Calculated properties

Formula & Space group & Theory & Result \\
\hline
Rb3Co2O5 & C2/m & r²SCAN+U & volume 19.0 Å³ per atom \\
FeAs$_{2}$ & Pnnm & DFT-HSE06 & theoretical E$_{g}$ (direct) 1.75 eV \\